DFT results

We ran WC on Ge6Se5Te (C2/m) (external pressure of 0.5 GPa) and found that its atomic volume is 23.1 Å^3/atom.
When Al6Cu5 (Immm) is calculated with optB88-vdW, the N(E) within ~0.4 eV of E_F is 0.268 states/eV per atom.
We ran r2SCAN meta-GGA on Al2Ru5Ti3 (P4/mmm) (remark: doubtful) and found that its N(E) within ~0.2 eV of E_F is 0.421 states/eV per atom.
We ran BLYP on Cu6SnO8 (Fm-3m) (at 3 GPa) and found that its N(E) within ~0.4 eV of E_F is 0.439 states/eV per atom.
When CaBaAsBr (R-3m) is calculated with HSE06 hybrid DFT, the calculated bandgap is 2.83 eV.
We ran vdW-DF2 on Ga5N4P (I-4m2) and found that its calculated bandgap is 0.00 eV.
We ran DFT-LDA on Zr3PdNiCuAl3 (P-6) (+1.5% biaxial strain in the (11-20) plane) and found that its N(E) within ~0.2 eV of E_F is 0.652 states/eV per atom.
We ran vdW-DF2 on NiHf6As2 (P-62m) (remark: doubtful: it includes the strain energy of another functional's geometry) and found that its formation energy is -0.43 eV/atom.
When Pt3RuZr2Si4 (P-4m2) (external pressure of 15 GPa) is calculated with r2SCAN meta-GGA, the (V − V_0)/V_0 is -6.304 %.
When Ni5Au3 (I-4m2) is calculated with MACE-MPA-0 (machine-learned potential), the elastic constant C44 is 73.99 GPa, the ν_H is 0.346, the longitudinal sound velocity v_l (polycrystalline) is 4.155 km/s, the aggregate shear-wave velocity V_S is 2.016 km/s and the Debye characteristic temperature from elastic data is 282.7 K.
When anti-ThCr2Si2-type BiDy2O2 is calculated with DFT (PBEsol), the N(E) within ~0.2 eV of E_F is 2.907 states/eV per atom, the spin polarisation of the electronic states near the Fermi level is -95.92 % and the maximum atom-resolved spin moment is 4.738 μ_B.
When AlPd6Mg (P4/mmm) is calculated with r2SCAN meta-GGA, the D_calc is 9.641 g/cm³, the mean nearest-neighbour distance is 2.724 Å, the unit cell dimension a is 3.929 Å, the cell parameter along the c axis is 7.697 Å and the ⟨d⟩ from the Al site to its 12 NNs is 2.730 Å.
When Co2Ge (Pnma) (+1.6% [010] uniaxial strain, lateral dimensions fixed) is calculated with DFT (PBEsol), the calculated bandgap is 0.00 eV. In experiments on unstrained Co2Ge (hexagonal, P63/mmc), the band gap is 0 eV (metallic, no gap).
When ZnNi3Sr2Ge4 (P-4m2) (in the Sr2Pt3ZnGe4 lattice) is calculated with DFT (PBEsol), the bulk modulus is 52 GPa.
We ran vdW-DF-C09 on SrMnWO6 (P312) (remark: doubtful: it includes the strain energy of another functional's geometry) and found that its formation energy is -2.56 eV/atom.
We ran HSE06 hybrid DFT on AlPbZnZr (Pmmm) and found that its calculated bandgap is 0.00 eV.
We ran PET-MAD-S 1.6 (machine-learned potential) on Hf3GeN (Cmcm) (-1.6% biaxial strain parallel to (100)) and found that its E(ε) − E(0) is 8.691 meV/atom and its mean in-plane stress (negative in compression) is -5.554 GPa.
When Pb2ZrCaO6 (F-43m) is calculated with DFT-LDA (remark: doubtful), the orientationally averaged effective hole mass (harmonic average) is 1.492 m0.
We ran HSE06 hybrid DFT on chalcopyrite CuBSe2 and found that its atomic volume is 17.0 Å^3/atom.
We ran PBEsol+DMFT on Hf3Sc3CoSb2 (P-62m) and found that its calculated bandgap is 0.00 eV.
We ran MS2 on PbHfMg2 (P4/mmm) and found that its N(E) within ~0.2 eV of E_F is 0.452 states/eV per atom and its average band velocity magnitude at E_F is 6.025 10⁵ m/s.
We ran PET-MAD-S 1.6 (machine-learned potential) on Ga4Cu2La3 (C2/m) and found that its polycrystalline shear modulus in the Voigt-Reuss-Hill approximation is 27.80 GPa, its E_VRH is 71.93 GPa, its ν_H is 0.293, its longitudinal sound velocity v_l (polycrystalline) is 3.769 km/s, its aggregate shear-wave velocity V_S is 2.038 km/s and its Debye characteristic temperature from elastic data is 239.2 K.
We ran PET-OMAD-S+D3(BJ) (machine-learned potential) on ordered In0.6Ga0.4P0.8As0.2 (I-4m2) and found that its elastic constant C44 is 42.37 GPa, its ν_H is 0.305, its empirical-model Hv is 4.920 GPa, its longitudinal sound velocity v_l (polycrystalline) is 4.854 km/s, its aggregate shear-wave velocity V_S is 2.573 km/s and its Debye characteristic temperature from elastic data is 300.9 K.
When IrCoNi4Al6 (I4mm) is calculated with HSEsol, the atomic volume is 11.7 Å^3/atom.
When LaCuIn (P63/mmc) (on the lattice of LaZnIn) is calculated with r2SCAN meta-GGA, the N(E) within ~0.2 eV of E_F is 0.958 states/eV per atom.
When wurtzite ZnSe (P63mc) is calculated with r2SCAN meta-GGA, the formation energy is -0.84 eV/atom. In experiments on ZnSe (F-43m), the formation enthalpy is -163 kJ/mol (298 K).
We ran PET-MAD-S 1.6+D3(BJ) (machine-learned potential) on Ag5FI4 (I4/mmm) and found that its atomic volume is 27.1 Å^3/atom.
When AgKH3 (I4/mmm) is calculated with DFT (PBEsol), the lowest optical-branch frequency at the BZ center (negative for an imaginary mode) is 82.39 cm⁻¹.
When RhCa2O4 (I4/mmm) is calculated with WC, the N(E) within ~0.2 eV of E_F is 0.422 states/eV per atom, the spin polarisation of the electronic states near the Fermi level is -34.41 % and the maximum atom-resolved spin moment is 0.609 μ_B.
When Pd9Mn7 (I4/mmm) (-1.2% biaxial strain parallel to (110)) is calculated with DFT (PBEsol) (remark: not the ground state), the unit cell dimension a is 8.148 Å, the cell parameter along the c axis is 6.858 Å, the D_calc is 9.795 g/cm³, the mean nearest-neighbour distance is 2.604 Å, the minimum first-shell distance around Pd is 2.577 Å and the first-shell Pd bond distance (max.) is 3.200 Å.
When NiPdYBaO5 (P4mm) is calculated with r2SCAN+rVV10, the N(E) within ~0.2 eV of E_F is 0.284 states/eV per atom.
We ran MN12-L on Ag2Au4Y (I4/mmm) and found that its reflectivity at 589 nm is 68.50 %, its n at 589 nm is 1.393, its 589 nm extinction coefficient is 3.459, its n at 193 nm is 1.079 and its 193 nm extinction coefficient is 1.593.